V_O defect in amorphous InGaZnO₄ generated with a cooling rate of 270 K/ps, 168-atom cell, configuration 1, Fermi energy at the conduction band edge, ½O₂ reference / HSE06 (relaxed in HSE06) (remark: a learned potential made the glass; not checked against measurements; the highest saddle's energy is only estimated; corrected for the glass's own relaxation) / sum of the lowest formation energy and the long-range migration barrier, charge +2 3.94 eV
an O vacancy in amorphous In-Ga-Zn oxide (In:Ga:Zn = 3:2:1), 174-atom sample no. 1, Fermi level at the conduction band minimum, against ½O2 / HSE06 (relaxed in HSE06) (remark: a learned potential made the glass; not checked against measurements) / sum of the lowest formation energy and the long-range migration barrier, charge +2 3.67 eV